Relaxed structures from a DFT study of these cases:
- C on O's site with added H near the interface of amorphous SiO2 on amorphous InGaZnO4 (model 2)
- C on O's site near the interface of amorphous SiO2 on amorphous InGaZnO4 (model 2)

They can include metastable forms and reference structures, such as a clean host or a free molecule. Learned potentials proposed many of the starting structures, and made any amorphous part.

A periodic cell (CGa20HIn20O149Si35Zn20, charge +1), relaxed in r2SCAN:
246
Lattice="11 0 0 0 11 0 0 0 26.7144" pbc="T T T"
In 8.422 5.782 0.11
In 10.999 8.992 0.059
Zn 9.046 1.116 0.233
O 7.008 1.431 0.163
O 3.518 9.008 0.164
Zn 10.739 3.48 0.605
O 7.262 3.935 0.553
O 6.715 6.888 0.763
O 6.782 9.459 0.923
Zn 5.902 0.163 0.985
O 9.748 10.496 0.999
Ga 2.547 10.477 1.106
Zn 2.664 7.519 1.244
O 9.729 7.744 1.276
Zn 2.373 2.503 1.707
O 3.952 6.198 1.717
O 9.568 2.371 1.813
O 1.438 9.133 1.824
O 4.236 10.998 1.801
O 1.036 4.031 2.014
O 9.087 5.284 2.115
O 1.631 0.806 2.163
In 8.482 9.163 2.251
Zn 10.568 0.66 2.446
Zn 10.705 6.511 2.36
In 7.891 3.387 2.575
In 5.722 6.608 2.603
O 3.515 3.265 3
O 1.474 6.788 2.972
In 2.82 5.187 3.188
O 6.6 1.936 3.339
O 7.466 7.584 3.476
Ga 4.554 10.198 3.462
O 8.929 10.734 3.539
Ga 1.612 8.545 3.644
O 6.746 5.015 3.659
O 3.513 8.698 3.741
In 0.033 3.516 3.752
Ga 8.491 5.929 3.845
O 6.348 10.113 3.791
Zn 4.821 2.326 4.013
Zn 1.907 0.757 4.256
O 0.148 1.558 4.266
Ga 7.358 0.598 4.396
O 9.136 4 4.396
O 3.846 0.567 4.484
O 4.424 6.192 4.452
O 10.05 6.699 4.453
O 0.906 9.938 4.657
O 1.515 4.565 5.079
Zn 6.884 8.618 5.141
Zn 10.076 10.996 5.15
Ga 5.731 5.085 5.34
Ga 3.699 7.651 5.473
O 8.612 1.246 5.636
O 4.576 3.567 5.62
O 1.766 7.708 5.599
O 5.007 8.947 5.992
Ga 2.752 3.524 6.092
In 0.252 6.244 6.107
O 8.315 9.485 6.15
O 6.146 0.913 6.217
O 6.636 6.696 6.175
O 2.348 1.713 6.293
In 9.003 3.143 6.379
O 7.052 4.182 6.415
In 4.286 0.018 6.497
Ga 1.08 9.384 6.513
O 10.943 10.863 6.955
O 9.576 5.192 7.078
O 3.924 6.623 7.082
Zn 6.101 2.644 7.227
Zn 7.8 0.29 7.262
Ga 7.77 5.751 7.309
O 2.671 9.87 7.283
Ga 0.864 1.375 7.405
O 10.838 2.886 7.414
Zn 5.522 7.69 7.512
O 10.909 8.275 7.621
Ga 9.092 8.81 7.636
O 2.749 4.015 7.862
O 7.98 2.159 8.11
Ga 2.917 5.817 8.35
O 1.035 6.021 8.273
O 8.422 7.268 8.369
O 4.427 0.627 8.58
Zn 10.926 4.417 8.57
Zn 3.292 2.412 8.822
O 8.288 10.049 8.822
O 5.384 3.097 8.968
O 7.074 5.322 9.046
O 1.637 1.298 9.092
O 5.324 8.701 9.06
In 3.491 9.761 9.187
Ga 0.582 7.638 9.4
O 2.472 7.833 9.68
Ga 8.56 2.566 9.774
Ga 8.643 6.08 9.842
Ga 5.573 4.674 9.892
O 4 5.696 9.883
O 9.382 4.26 10.043
Zn 9.679 10.566 10.109
O 9.974 1.456 10.16
In 5.296 1.436 10.388
In 6.865 9.018 10.352
O 0.106 9.248 10.426
Ga 0.713 1.957 10.512
O 10.422 6.562 10.556
O 3.647 2.656 10.793
O 1.076 3.79 10.801
O 7.33 2.14 11.112
Ga 3.639 7.194 11.128
O 7.832 7.158 11.123
O 3.344 10.629 11.052
O 5.942 10.716 11.363
Ga 2.796 4.011 11.593
Zn 10.558 4.709 11.635
O 8.485 9.82 11.574
O 5.854 4.788 11.73
O 5.281 7.946 11.818
In 1.497 10.078 11.793
O 0.89 1.106 12.123
In 9.462 8.043 12.153
O 2.923 5.789 12.279
O 2.766 8.378 12.406
In 7.49 0.424 12.604
Zn 6.983 3.476 12.593
In 6.599 6.48 12.75
In 4.375 9.797 12.777
Zn 1.625 6.956 13.202
O 2.732 3.467 13.363
O 8.154 4.851 13.404
O 6.173 2.027 13.522
O 10.497 3.809 13.466
O 0.385 9.309 13.542
C 10.993 7.872 13.562
O 9.113 0.81 13.76
In 1.025 2.25 13.81
O 7.961 7.655 13.84
O 2.552 10.676 13.894
O 5.728 10.644 14.156
In 3.533 5.084 14.331
Si 9.248 4.255 14.476
O 5.305 6.28 14.456
H 10.609 7.653 14.554
Si 1.321 10.068 14.697
Si 5.635 1.156 14.786
Si 9.588 0.082 15.101
O 0.247 0.222 15.124
O 2.292 6.504 15.219
O 8.944 9.611 15.208
O 4.151 1.584 15.262
O 8.47 3.088 15.284
Si 8.136 8.224 15.342
O 1.661 2.656 15.665
O 9.851 5.183 15.678
O 4.089 8.313 15.675
Si 5.341 7.292 15.772
O 6.621 8.228 15.934
O 1.57 9.018 15.877
O 6.628 1.383 16.054
Si 2.608 7.805 16.145
Si 3.157 2.478 16.155
O 3.926 4.011 16.206
Si 8.073 2.013 16.436
O 9.178 0.85 16.453
O 8.967 7.405 16.451
Si 9.405 5.977 17.042
O 5.121 6.257 16.998
Si 4.673 4.787 17.485
O 3.097 1.94 17.654
O 2.63 7.544 17.72
O 8.182 5.254 17.823
O 8.126 2.636 17.918
O 5.941 3.932 17.912
O 10.56 6.215 18.147
O 0.719 0.776 18.426
Si 7.452 3.975 18.5
O 3.631 4.861 18.686
Si 1.982 1.769 18.805
O 1.371 3.19 19.264
Si 2.595 7.929 19.29
O 9.862 9.765 19.278
Si 10.837 0.047 19.594
O 3.015 9.461 19.557
Si 10.851 6.562 19.719
O 1.121 7.55 19.806
O 2.879 1.097 19.975
O 7.445 3.978 20.111
O 3.633 7.031 20.125
Si 3.786 5.436 20.207
O 9.896 1.127 20.374
O 9.669 7.416 20.442
O 0.116 5.153 20.493
Si 9.273 8.979 20.621
Si 2.552 10.637 20.581
Si 1.233 3.984 20.67
O 0.953 10.53 20.663
O 5.252 5.193 20.756
O 7.68 9.037 20.977
O 2.637 4.704 21.062
Si 6.529 4.452 21.377
Si 9.37 0.577 21.817
O 0.941 2.855 21.79
O 7.748 0.524 21.911
O 9.805 9.966 21.853
O 3.177 10.565 22.039
O 5.952 3.208 22.238
Si 7.217 9.997 22.233
O 7.332 5.489 22.284
O 5.624 9.857 22.322
O 10.018 1.497 22.971
Si 4.41 10.619 23.056
Si 0.444 2.245 23.194
O 4.941 1.092 23.435
O 9.612 4.971 23.42
O 8.826 7.398 23.388
Si 8.262 5.878 23.545
Si 5.371 2.628 23.616
O 7.819 9.717 23.723
O 1.38 1.197 24.027
O 4.007 3.364 24.173
O 0.468 3.458 24.248
O 0.938 5.986 24.288
Si 8.861 8.666 24.396
O 3.897 9.914 24.408
Si 10.775 4.875 24.512
O 6.515 2.834 24.76
O 3.206 7.34 24.802
O 10.299 9.18 24.849
O 7.565 5.639 24.954
Si 2.061 6.35 25.393
Si 3.996 8.639 25.384
O 5.575 8.288 25.465
Si 1.226 1.24 25.654
Si 3.493 3.505 25.701
O 8.156 8.185 25.809
O 2.774 4.938 25.906
O 10.241 4.889 26.067
O 10.808 1.799 26.213
O 2.409 2.337 26.241
O 1.55 10.78 26.265
Si 6.398 2.897 26.378
O 1.306 7.112 26.608
Si 6.73 8.23 26.559
O 4.786 3.156 26.666

A periodic cell (CGa20HIn20O149Si35Zn20, net moment 1 μB), relaxed in r2SCAN:
246
Lattice="11 0 0 0 11 0 0 0 26.7144" pbc="T T T"
O 7.002 1.441 0.15
In 8.438 5.802 0.127
In 10.995 8.995 0.054
Zn 9.036 1.12 0.228
O 3.519 9.009 0.158
O 7.258 3.951 0.542
Zn 10.733 3.479 0.607
O 6.723 6.908 0.751
O 6.782 9.483 0.905
Zn 5.915 0.196 1.036
O 9.745 10.497 0.983
Ga 2.541 10.483 1.099
Zn 2.651 7.524 1.242
O 9.712 7.737 1.252
Zn 2.357 2.503 1.722
O 3.945 6.199 1.685
O 4.223 0.015 1.791
O 9.543 2.374 1.787
O 1.424 9.14 1.804
O 1.025 4.028 2.008
O 1.614 0.807 2.15
O 9.084 5.286 2.119
In 8.476 9.175 2.244
Zn 10.554 0.678 2.441
Zn 10.684 6.528 2.38
In 7.883 3.398 2.574
In 5.707 6.622 2.584
O 1.468 6.798 2.941
O 3.535 3.284 2.959
In 2.814 5.195 3.171
O 6.582 1.933 3.298
O 7.459 7.596 3.451
Ga 4.538 10.208 3.454
O 8.915 10.762 3.517
O 6.73 5.022 3.634
Ga 1.602 8.552 3.634
O 3.505 8.703 3.7
In 0.029 3.556 3.772
O 6.338 10.135 3.753
Ga 8.473 5.939 3.851
Zn 4.809 2.333 4.002
O 0.132 1.584 4.243
Zn 1.889 0.777 4.258
Ga 7.343 0.619 4.389
O 9.12 4.028 4.407
O 4.405 6.2 4.425
O 10.039 6.711 4.449
O 3.83 0.578 4.473
O 0.886 9.962 4.623
Zn 10.054 0.03 5.136
O 1.517 4.59 5.064
Zn 6.866 8.635 5.105
Ga 5.712 5.091 5.313
Ga 3.686 7.66 5.451
O 8.602 1.298 5.614
O 4.564 3.572 5.599
O 1.763 7.732 5.56
O 4.994 8.963 5.951
Ga 2.743 3.546 6.081
In 0.236 6.267 6.124
O 6.615 6.703 6.115
O 8.294 9.526 6.092
O 6.135 0.931 6.192
O 2.312 1.74 6.263
In 9.003 3.19 6.403
O 7.027 4.194 6.4
In 4.278 0.023 6.485
Ga 1.061 9.416 6.473
O 10.931 10.899 6.931
O 3.933 6.64 7.061
Zn 7.796 0.327 7.232
Zn 6.083 2.66 7.229
O 9.539 5.247 7.153
Ga 7.719 5.773 7.293
O 2.654 9.87 7.261
Ga 0.837 1.42 7.39
O 10.83 2.949 7.461
Zn 5.529 7.715 7.479
O 10.867 8.273 7.522
Ga 9.052 8.819 7.574
O 2.774 4.029 7.852
O 7.97 2.187 8.092
O 1.063 6.044 8.242
Ga 2.941 5.829 8.339
O 8.237 7.359 8.337
O 4.402 0.64 8.561
Zn 10.93 4.466 8.683
Zn 3.29 2.419 8.798
O 8.318 10.101 8.767
O 5.389 3.078 8.996
O 7.089 5.28 9.035
O 5.331 8.748 9.014
O 1.626 1.31 9.065
In 3.481 9.766 9.17
Ga 0.584 7.706 9.305
O 2.483 7.843 9.675
Ga 8.519 2.58 9.762
Ga 8.638 6.105 9.789
Ga 5.585 4.659 9.911
O 4.036 5.714 9.872
Zn 9.726 10.585 10.049
O 9.342 4.266 10.145
O 9.941 1.488 10.187
In 6.936 9.023 10.234
O 10.329 6.767 10.33
O 0.221 9.363 10.285
In 5.233 1.41 10.414
Ga 0.707 1.936 10.495
O 3.582 2.677 10.771
O 0.945 3.778 10.879
O 7.316 2.117 11.115
O 7.793 7.146 11.094
Ga 3.609 7.179 11.115
O 3.391 10.654 11.056
O 5.988 10.677 11.326
O 8.548 9.788 11.513
Ga 2.689 3.988 11.61
O 5.915 4.752 11.758
O 5.246 7.928 11.781
In 1.52 10.062 11.763
Zn 10.235 4.144 11.907
O 0.882 1.046 12.078
In 9.499 7.975 12.053
O 2.913 5.764 12.281
O 2.77 8.396 12.439
In 7.537 0.393 12.537
Zn 7.039 3.44 12.624
In 6.545 6.512 12.684
In 4.435 9.765 12.709
Zn 1.63 6.922 13.204
O 8.505 4.592 13.326
O 2.797 3.4 13.364
C 10.994 7.845 13.513
O 0.384 9.279 13.517
O 6.226 1.984 13.556
O 10.645 3.384 13.698
O 8.006 7.49 13.815
O 9.028 0.707 13.854
In 1.299 1.957 13.868
O 2.432 10.805 13.946
O 5.705 10.588 14.146
In 3.567 5.023 14.319
O 5.336 6.226 14.447
H 10.576 7.615 14.489
Si 9.402 3.989 14.589
Si 1.266 10.024 14.709
Si 5.657 1.09 14.786
O 0.182 0.12 15.221
O 2.324 6.439 15.222
O 8.99 9.452 15.236
Si 9.537 10.963 15.164
O 4.182 1.544 15.271
Si 8.168 8.075 15.311
O 8.434 3.004 15.433
O 1.746 2.584 15.732
O 9.989 4.992 15.743
O 4.117 8.262 15.666
Si 5.372 7.246 15.753
O 1.594 8.947 15.841
O 6.654 8.178 15.89
O 6.594 1.267 16.103
Si 2.638 7.75 16.129
Si 3.241 2.443 16.211
O 4.005 3.975 16.223
O 8.945 7.198 16.412
O 9.111 0.69 16.539
Si 8.031 1.874 16.528
O 5.184 6.229 17
Si 9.486 5.831 17.051
Si 4.731 4.766 17.496
O 3.213 1.93 17.723
O 2.661 7.523 17.712
O 8.319 5.079 17.883
O 8.066 2.464 18.027
O 5.989 3.918 17.96
O 10.624 6.202 18.141
O 0.785 0.772 18.423
Si 7.493 3.868 18.559
O 3.668 4.861 18.68
Si 2.045 1.765 18.823
O 1.422 3.187 19.264
Si 2.632 7.923 19.276
O 9.895 9.763 19.254
O 3.049 9.458 19.538
Si 10.88 0.04 19.572
Si 10.893 6.559 19.712
O 1.16 7.55 19.805
O 2.904 1.091 20.022
O 3.67 7.033 20.119
O 7.48 3.92 20.168
Si 3.825 5.437 20.198
O 9.943 1.127 20.346
O 9.704 7.417 20.422
O 0.157 5.153 20.494
Si 9.301 8.98 20.598
O 0.979 10.499 20.646
Si 2.577 10.614 20.583
Si 1.275 3.984 20.669
O 5.295 5.197 20.736
O 7.707 9.038 20.95
O 2.679 4.705 21.06
Si 6.543 4.439 21.396
Si 9.396 0.583 21.785
O 0.974 2.856 21.785
O 9.828 9.972 21.827
O 7.772 0.531 21.861
O 3.191 10.513 22.042
O 5.928 3.209 22.243
Si 7.242 10.007 22.204
O 7.331 5.485 22.303
O 5.65 9.866 22.301
O 10.031 1.507 22.94
Si 4.429 10.606 23.052
Si 0.457 2.25 23.185
O 4.94 1.088 23.421
O 9.621 4.986 23.413
O 8.82 7.413 23.373
Si 5.357 2.625 23.622
Si 8.271 5.89 23.553
O 7.847 9.743 23.692
O 1.384 1.198 24.018
O 3.991 3.355 24.171
O 0.469 3.464 24.232
O 0.946 5.988 24.272
Si 8.871 8.681 24.383
O 3.919 9.911 24.405
Si 10.781 4.881 24.508
O 6.506 2.844 24.754
O 3.212 7.343 24.788
O 10.314 9.178 24.83
O 7.585 5.658 24.965
Si 2.064 6.358 25.383
Si 4.003 8.637 25.384
O 5.58 8.283 25.453
Si 1.224 1.243 25.649
Si 3.485 3.506 25.703
O 8.155 8.221 25.79
O 2.771 4.943 25.894
O 10.248 4.892 26.059
O 10.803 1.801 26.194
O 2.401 2.342 26.232
O 1.554 10.783 26.249
Si 6.396 2.908 26.376
O 1.304 7.124 26.586
Si 6.734 8.25 26.55
O 4.783 3.164 26.657

A periodic cell (CGa20HIn20O149Si35Zn20, charge -1), relaxed in r2SCAN:
246
Lattice="11 0 0 0 11 0 0 0 26.7144" pbc="T T T"
In 8.419 5.818 0.115
In 10.992 9.036 0.056
Zn 9.024 1.161 0.244
O 6.992 1.471 0.157
O 3.513 9.052 0.152
O 7.242 3.979 0.547
Zn 10.725 3.517 0.616
O 6.713 6.937 0.736
O 6.803 9.516 0.9
O 9.746 10.542 0.989
Zn 5.924 0.22 1.058
Ga 2.54 10.516 1.115
Zn 2.66 7.559 1.246
O 9.717 7.792 1.257
Zn 2.351 2.526 1.743
O 3.966 6.236 1.658
O 4.226 0.055 1.798
O 9.537 2.408 1.786
O 1.428 9.172 1.812
O 1.025 4.055 2.006
O 9.095 5.324 2.096
O 1.618 0.834 2.167
In 8.49 9.23 2.262
Zn 10.707 6.574 2.352
Zn 10.56 0.718 2.462
In 7.895 3.441 2.594
In 5.724 6.655 2.579
O 3.58 3.329 2.9
O 1.5 6.828 2.92
In 2.851 5.229 3.164
O 6.601 1.977 3.321
O 7.483 7.644 3.431
Ga 4.565 10.266 3.469
O 8.937 10.818 3.538
O 6.76 5.066 3.627
Ga 1.639 8.586 3.642
O 3.548 8.751 3.669
O 6.372 10.199 3.735
In 0.05 3.604 3.783
Ga 8.495 5.981 3.844
Zn 4.82 2.389 3.999
O 0.145 1.635 4.239
Zn 1.903 0.829 4.31
Ga 7.357 0.68 4.442
O 9.144 4.074 4.405
O 4.454 6.257 4.374
O 10.082 6.756 4.383
O 3.857 0.626 4.498
O 0.909 10.012 4.616
O 1.565 4.618 5.027
Zn 6.918 8.691 5.093
Zn 10.067 0.086 5.165
Ga 5.731 5.148 5.329
Ga 3.746 7.713 5.426
O 4.564 3.642 5.543
O 1.828 7.786 5.502
O 8.637 1.375 5.642
O 5.049 9.018 5.929
Ga 2.772 3.597 6.111
In 0.278 6.324 6.054
O 6.708 6.75 6.053
O 8.334 9.586 6.09
O 6.184 0.961 6.206
O 2.306 1.799 6.254
O 7.036 4.23 6.399
In 4.321 0.055 6.511
In 9.053 3.262 6.455
Ga 1.082 9.488 6.464
O 10.983 10.988 6.929
O 9.561 5.327 7.039
O 4.09 6.63 6.957
O 2.698 9.863 7.241
Zn 7.871 0.382 7.293
Zn 6.171 2.685 7.265
Ga 7.768 5.828 7.288
Ga 0.854 1.52 7.436
O 10.868 8.318 7.416
O 10.888 3.081 7.515
Zn 5.635 7.754 7.456
Ga 9.042 8.835 7.588
O 2.91 4.061 7.869
O 1.234 6.101 7.945
O 8.033 2.23 8.135
Ga 3.066 5.91 8.275
O 8.194 7.407 8.355
O 4.415 0.611 8.573
Zn 10.992 4.665 8.75
O 8.329 10.106 8.788
Zn 3.323 2.452 8.87
O 5.437 3.031 9.008
O 7.164 5.258 8.995
O 5.407 8.75 9.002
O 1.654 1.363 9.089
Ga 0.659 7.679 9.156
In 3.531 9.696 9.157
O 2.568 7.729 9.531
O 4.227 5.777 9.739
Ga 8.67 6.052 9.845
O 10.497 6.409 9.808
Ga 8.561 2.563 9.854
Ga 5.67 4.628 9.89
O 9.957 1.394 10.132
Zn 9.745 10.488 10.087
O 0.271 9.271 10.18
O 9.291 4.215 10.285
In 6.966 8.89 10.33
In 5.284 1.34 10.418
Ga 0.658 1.971 10.501
O 3.688 2.635 10.834
O 1.012 3.791 10.754
O 3.38 10.559 11.025
O 7.314 2.022 11.147
Ga 3.728 7.074 11.077
O 7.923 7.11 11.153
O 5.98 10.585 11.323
Ga 2.686 3.887 11.637
O 8.608 9.716 11.575
O 5.995 4.72 11.703
In 1.484 10.078 11.724
Zn 10.503 4.728 11.828
O 5.328 7.862 11.807
O 0.913 1.107 12.091
O 3.103 5.64 12.172
O 2.731 8.244 12.279
In 9.609 8.027 12.407
In 7.494 0.294 12.563
Zn 6.961 3.354 12.659
In 4.345 9.65 12.734
In 6.705 6.388 12.769
C 10.718 6.291 12.918
Zn 1.48 6.976 12.976
O 0.236 9.318 13.292
O 2.547 3.431 13.416
O 6.182 1.86 13.565
O 10.205 3.285 13.685
O 7.982 4.687 13.686
O 2.47 10.522 13.822
In 0.911 2.108 13.901
O 7.994 7.677 13.882
O 8.894 0.562 13.959
H 10.441 6.151 13.966
O 5.626 10.477 14.141
In 3.449 5.095 14.239
O 5.27 6.279 14.402
Si 1.144 9.926 14.501
Si 9.105 3.982 14.653
Si 5.593 0.97 14.789
O 0.173 0.11 15.122
O 4.13 1.496 15.247
O 2.21 6.444 15.17
Si 9.532 10.907 15.251
Si 8.102 8.092 15.439
O 9.066 9.38 15.498
O 8.225 2.958 15.564
O 4.004 8.279 15.615
O 1.643 2.503 15.738
Si 5.274 7.277 15.714
O 1.406 8.891 15.71
O 9.855 4.891 15.813
O 6.553 8.216 15.923
Si 2.507 7.767 16.043
O 6.54 1.049 16.117
Si 3.165 2.422 16.132
O 3.918 3.97 16.138
O 8.727 7.066 16.5
O 9.136 0.701 16.601
Si 7.921 1.758 16.584
O 5.071 6.238 16.949
Si 9.39 5.743 17.109
Si 4.656 4.755 17.411
O 2.535 7.582 17.642
O 3.175 1.97 17.676
O 5.93 3.926 17.879
O 8.326 4.936 18.019
O 7.866 2.303 18.106
O 10.553 6.204 18.147
O 0.752 0.792 18.404
Si 7.383 3.762 18.575
O 3.634 4.835 18.64
Si 2.018 1.79 18.777
Si 2.568 7.944 19.206
O 1.379 3.198 19.252
O 9.871 9.787 19.257
O 2.995 9.473 19.503
Si 10.854 0.069 19.558
Si 10.848 6.566 19.706
O 1.121 7.551 19.795
O 2.884 1.111 19.972
O 3.639 7.051 20.008
Si 3.789 5.459 20.134
O 7.33 3.82 20.185
O 9.919 1.152 20.344
O 9.675 7.439 20.434
O 0.114 5.162 20.498
Si 2.553 10.64 20.543
Si 1.247 4.004 20.65
Si 9.283 9.004 20.599
O 0.954 10.539 20.64
O 5.243 5.249 20.738
O 2.644 4.747 21.018
O 7.689 9.073 20.957
Si 6.459 4.441 21.398
Si 9.388 0.608 21.786
O 0.978 2.88 21.784
O 9.812 9.995 21.831
O 7.764 0.562 21.885
O 3.186 10.547 21.998
Si 7.233 10.037 22.214
O 5.815 3.245 22.268
O 7.314 5.458 22.287
O 5.641 9.903 22.313
O 10.034 1.529 22.939
Si 4.396 10.625 23.04
Si 0.459 2.275 23.183
O 9.617 5.011 23.405
O 8.784 7.421 23.356
O 4.888 1.101 23.457
Si 8.249 5.89 23.534
Si 5.294 2.643 23.65
O 7.84 9.758 23.7
O 1.379 1.225 24.029
O 3.935 3.373 24.205
O 0.466 3.491 24.229
O 0.943 6.014 24.282
Si 8.863 8.684 24.373
O 3.864 9.899 24.368
Si 10.775 4.908 24.504
O 6.461 2.864 24.765
O 3.225 7.339 24.818
O 10.31 9.171 24.822
O 7.569 5.657 24.949
Si 2.052 6.378 25.404
Si 3.994 8.66 25.384
O 5.58 8.345 25.452
Si 1.204 1.269 25.659
Si 3.455 3.529 25.741
O 8.153 8.22 25.782
O 2.735 4.96 25.934
O 10.236 4.918 26.052
O 10.783 1.835 26.191
O 2.379 2.359 26.259
O 1.533 10.809 26.264
Si 6.374 2.935 26.39
Si 6.737 8.285 26.549
O 1.296 7.162 26.595
O 4.762 3.189 26.679

A periodic cell (CGa20HIn20O149Si35Zn20, charge +3), relaxed in r2SCAN:
246
Lattice="11 0 0 0 11 0 0 0 26.7144" pbc="T T T"
In 0.005 9.081 0.042
O 4.751 3.049 0.053
O 1.333 6.949 0.066
Zn 8.999 1.132 0.245
O 3.599 9.074 0.152
O 7.004 1.37 0.256
Zn 10.727 3.42 0.545
O 7.23 3.889 0.577
O 6.699 6.826 0.698
O 6.891 9.407 0.88
Zn 5.902 0.024 0.965
O 9.772 10.555 0.999
Ga 2.57 10.534 1.088
Zn 2.788 7.631 1.249
O 9.884 7.835 1.319
Zn 2.37 2.598 1.703
Zn 0.033 6.308 1.655
O 4.239 0.05 1.8
O 9.584 2.414 1.823
O 3.991 6.262 1.759
O 1.511 9.151 1.782
O 1.006 4.159 1.903
O 9.135 5.364 2.009
O 1.627 0.876 2.115
In 8.595 9.204 2.253
Zn 10.582 0.731 2.439
In 7.968 3.512 2.615
In 5.791 6.68 2.59
O 1.373 6.766 3.033
O 3.373 3.322 3.149
In 2.873 5.321 3.253
O 6.636 2.117 3.397
O 7.484 7.713 3.403
Ga 4.565 10.254 3.468
O 8.96 10.841 3.526
Ga 1.582 8.545 3.587
In 0.135 3.593 3.7
O 6.872 5.157 3.677
Ga 8.656 6.13 3.705
O 3.518 8.745 3.702
O 6.371 10.24 3.754
Zn 4.841 2.443 4.009
Zn 1.96 0.825 4.156
O 0.231 1.661 4.29
Ga 7.393 0.718 4.351
O 9.296 4.182 4.386
O 3.871 0.655 4.46
O 4.527 6.291 4.487
O 0.945 10.017 4.556
O 9.851 7.062 4.681
Zn 10.097 0.11 5.124
O 1.56 4.68 5.101
Zn 6.945 8.717 5.092
Ga 5.887 5.236 5.355
Ga 3.742 7.757 5.443
O 8.648 1.401 5.607
O 1.821 7.786 5.56
O 4.691 3.709 5.656
In 0.253 6.345 5.939
O 5.044 9.059 5.935
Ga 2.846 3.656 6.072
O 8.355 9.597 6.111
O 6.177 1.041 6.212
O 2.473 1.853 6.327
O 6.742 6.874 6.275
In 9.094 3.295 6.358
Ga 1.169 9.531 6.377
In 4.33 0.131 6.465
O 7.178 4.369 6.469
O 0.016 10.986 6.889
O 9.701 5.319 7.136
O 3.915 6.778 7.112
Zn 7.839 0.443 7.194
Zn 6.149 2.808 7.159
Ga 0.927 1.508 7.328
O 2.724 9.974 7.263
Ga 7.918 5.934 7.378
O 0.002 8.387 7.422
O 10.894 3.01 7.463
Zn 5.524 7.832 7.5
Ga 9.171 8.887 7.545
O 2.736 4.147 7.856
O 7.998 2.33 8.111
Ga 2.944 5.913 8.36
O 4.486 0.802 8.572
Zn 10.97 4.561 8.629
O 1.078 6.197 8.634
O 8.722 7.393 8.564
O 8.369 10.194 8.687
Zn 3.307 2.515 8.769
O 5.486 3.286 8.943
O 1.711 1.297 9.015
O 5.397 8.944 8.986
O 7.036 5.666 9.091
Ga 0.807 8 9.095
In 3.555 9.984 9.19
O 2.577 8.118 9.703
Ga 8.576 2.802 9.756
Ga 5.582 4.853 9.866
O 3.996 5.821 9.911
Zn 9.793 10.766 9.882
O 9.972 1.653 10.032
Ga 8.521 6.282 10.089
In 7.002 9.309 10.139
O 9.342 4.525 10.184
O 0.11 9.337 10.184
In 5.409 1.625 10.304
Ga 0.746 1.952 10.39
O 3.725 2.794 10.739
O 1.033 3.762 10.714
O 3.21 10.726 11.101
O 7.398 2.287 11.17
Ga 3.435 7.26 11.179
O 7.723 7.563 11.254
O 5.932 10.836 11.29
O 8.595 10.183 11.393
Ga 2.729 4.078 11.504
O 10.138 6.938 11.508
O 6.092 4.945 11.701
In 1.346 10.046 11.748
O 5.039 8.074 11.788
O 0.716 1.036 11.964
Zn 10.591 4.279 11.982
O 2.876 5.802 12.251
C 10.833 6.207 12.296
O 2.541 8.427 12.513
In 7.464 0.529 12.562
In 9.164 8.645 12.645
Zn 6.879 3.535 12.67
In 6.33 6.755 12.665
In 4.263 9.859 12.651
O 2.615 3.461 13.248
Zn 1.259 7.147 13.325
O 0.085 9.096 13.405
O 6.258 1.976 13.595
O 10.382 3.075 13.631
In 1.266 1.919 13.761
O 8.154 7.148 13.918
O 8.202 4.386 14.004
H 8.318 5.361 14.003
O 8.386 10.322 14.022
O 1.947 10.859 13.967
O 5.393 10.634 14.13
In 3.297 5.085 14.287
O 5.165 6.23 14.383
Si 0.812 9.952 14.647
Si 5.423 1.125 14.743
Si 9.418 3.543 14.854
O 3.949 1.705 15.034
O 2.052 6.547 15.091
O 10.647 10.87 15.297
Si 8.093 7.554 15.537
Si 9.144 10.27 15.465
O 8.623 2.331 15.56
O 1.571 2.719 15.609
O 3.962 8.26 15.611
Si 5.197 7.226 15.715
O 6.57 8.059 15.754
O 9.216 8.677 15.785
O 1.383 8.957 15.757
O 10.075 4.533 15.955
O 6.248 1.273 16.115
Si 3.056 2.524 16.117
Si 2.454 7.807 16.07
O 3.869 4.026 16.189
O 8.368 6.321 16.5
Si 7.755 1.451 16.648
O 8.43 10.995 16.684
O 5.001 6.244 16.97
Si 9.475 5.378 17.236
Si 4.78 4.712 17.427
O 3.058 1.869 17.561
O 6.202 3.994 17.562
O 2.479 7.502 17.625
O 7.761 2.033 18.131
O 10.527 6.226 18.106
O 8.694 4.437 18.26
O 0.68 0.747 18.396
Si 7.402 3.54 18.581
Si 1.971 1.715 18.753
O 3.947 4.598 18.773
O 1.394 3.15 19.214
Si 2.57 7.858 19.209
O 9.865 9.725 19.271
O 2.998 9.384 19.484
Si 10.834 0.009 19.591
Si 10.837 6.512 19.708
O 1.138 7.455 19.808
O 2.898 1.027 19.881
O 3.684 6.938 19.895
O 7.028 3.64 20.115
Si 3.839 5.375 20.211
O 9.9 1.089 20.378
O 0.067 5.075 20.433
O 9.675 7.38 20.431
Si 2.571 10.575 20.511
Si 1.22 3.944 20.623
Si 9.285 8.945 20.623
O 0.974 10.49 20.628
O 2.594 4.722 20.983
O 5.186 5.259 21.037
O 7.697 9.004 20.983
Si 6.428 4.337 21.449
Si 9.388 0.541 21.831
O 0.967 2.826 21.765
O 9.834 9.931 21.849
O 7.769 0.479 21.954
O 3.224 10.526 21.953
O 7.5 5.292 22.139
O 5.651 9.799 22.339
Si 7.24 9.947 22.255
O 5.873 3.136 22.357
O 10.046 1.48 22.966
Si 4.4 10.533 23.032
Si 0.477 2.222 23.177
O 8.83 7.32 23.316
O 9.726 4.946 23.375
Si 8.325 5.775 23.439
O 4.904 0.982 23.524
Si 5.323 2.517 23.711
O 7.854 9.635 23.736
O 1.396 1.159 24.017
O 0.536 3.428 24.249
O 3.966 3.265 24.252
O 3.809 9.764 24.312
O 1.012 5.956 24.375
Si 8.9 8.558 24.359
Si 10.84 4.847 24.506
O 6.467 2.721 24.85
O 7.557 5.491 24.805
O 10.337 9.072 24.818
O 3.258 7.239 24.982
O 5.633 8.326 25.434
Si 4.039 8.603 25.385
Si 2.106 6.247 25.525
Si 1.196 1.201 25.636
Si 3.481 3.406 25.774
O 8.211 8.018 25.771
O 2.789 4.835 26.027
O 10.243 4.872 26.047
O 10.768 1.759 26.172
O 2.373 2.264 26.287
O 1.522 10.74 26.254
Si 6.363 2.805 26.461
Si 6.79 8.184 26.523
In 8.326 5.659 26.694
